First-principles data

With the study of adsorption in HSE06+D4 (starting from r2SCAN's structures), we obtain for the (0001) surface of RuIr3Zn12 (P-6m2) (remark: on one of two sides that nearly tie) a HSE06-D4 adsorption energy of CH$_3$ of 0.61 eV and a carbon adsorption energy minus CH$_3$ adsorption energy from HSE06 with the D4 dispersion correction of 3.04 eV. With the study of a defect (r2SCAN, against HSE06's band edges, with one trapped carrier's self-interaction removed), we obtain for Ca on La's site in La3TaS7 (P63) a ΔE$_f$ of the defect at midgap under optimal growth conditions for its formation of 0.84 eV. With r²SCAN, we obtain for orthorhombic Na1 Pd4 Si4 Sr1 (No. 65) a G of 37 GPa and a modulus of elasticity in tension of 98 GPa. Calculations on orthorhombic Ag1 Bi1 (No. 51) with optB86b-vdW yield a volume per atom of 24.5 Å³/atom. With r2SCAN+rVV10, we obtain for a (001) slab of monoclinic C4 La3 Rh1 (No. 12) a work function φ of 2.40 eV. Calculations on half-Heusler DyPdSb with r²SCAN (remark: 4f levels left out) yield a calculated bandgap energy of 0.29 eV. Calculations on a (10-1) slab of monoclinic Ga4 Hf12 N9 Y6 (No. 12) with r²SCAN yield a surface energy per unit area of 2.07 J m-2. With r2SCAN+U, at the ground state's structure, we obtain for tetragonal Ba3 Hf1 O5 (No. 130) an estimated energy of the trivalent cerium 5d state below the bottom of the conduction band of 0.29 eV. With PBEsol, we obtain for La6Cu7GaO14 (R-3) an E$_{form}$ of -2.12 eV atom⁻¹. Calculations on CsNa3Li12Ge4O16 (I4/m) with HSE06 yield a calculated bandgap energy of 5.79 eV. With r²SCAN, we obtain for orthorhombic Al1 Co1 Ga1 (No. 62) a density ρ of 5.87 g/cm^3, a formation energy ΔE$_{cp}$ relative to the most competing phases of 95 meV per atom, a cohesive energy of 3.98 eV atom⁻¹ and an electronic density of states at the Fermi level N(E$_F$) of 0.44 per eV per atom. With r²SCAN, we obtain for orthorhombic Ba2 Hg5 In1 (No. 59) an E$_{form}$ of -0.47 eV atom⁻¹. With r2SCAN+rVV10, we obtain for monoclinic In1 Pd1 Te4 (No. 10) a net spin moment of 0.00 μ_B/atom. Calculations on monoclinic Be31 P1 Te31 Tl1 (No. 8) with r²SCAN yield a volume per atom of 22.9 Å³/atom. Calculations on a neutral O vacancy in LiCrTiO4 (P4122) (O-rich) with r2SCAN+U yield an energy of formation of 5.53 eV. With PBEsol, we obtain for Ta4CN3 (P63/mmc) an E$_{form}$ of -1.15 eV atom⁻¹. Calculations on trigonal Cu9 Li17 Na1 Sn9 (No. 156) with r2SCAN+rVV10, with faces that a learned potential relaxed and DFT didn't yield an E$_f$ (5 nm NP, from slabs relaxed by MLIP, not DFT) of -0.220 eV atom⁻¹. Calculations on a (100) slab of cubic Nd1 Pt1 Sb1 (No. 216) with r²SCAN yield a work function φ of 3.66 eV. With r²SCAN, we obtain for La3InO6 (P21/c) a G of 45 GPa and a modulus of elasticity in tension of 121 GPa. With r2SCAN+rVV10, we obtain for trigonal K5 Se8 Y1 Zr3 (No. 156) a density ρ of 4.17 g/cm^3, a formation energy ΔE$_{cp}$ relative to the most competing phases of 83 meV per atom, a cohesive energy of 4.43 eV atom⁻¹ and an electronic density of states at the Fermi level N(E$_F$) of 0.46 per eV per atom. With r2SCAN+rVV10, we obtain for Be4PoSe3 (Pmm2) a B$_0$ of 72 GPa. Calculations on hexagonal C6 Mg1 Te4 Tl1 Zr12 (No. 174) with r²SCAN yield a B$_0$ of 126 GPa. Calculations on a dilute O solute in orthorhombic C2 Ta2 W1 (No. 71) with r²SCAN yield a heat of solution of oxygen on the carbon sublattice of -1.69 eV, a ΔH$_{sol}$(O on C site) at saturation of 2.23 eV and an O_C defect relaxation volume ΔV$_{rel}$ of -0.7 Å^3. Calculations on triclinic Mn1 O28 Sn2 V8 W1 (No. 2) with HSE06 yield a calculated E$_g$ (direct) of 1.31 eV.